At the r2SCAN with HSE06 band edges level, the Va_S defect in Cu1 S2 Sc1 [P3m1] (1c (2/3, 1/3, 0.14), at the chemical potentials most favorable to the defect) (remark: further charges may be stable) shows a defect formation energy E^f for a mid-gap Fermi level of 2.32 eV.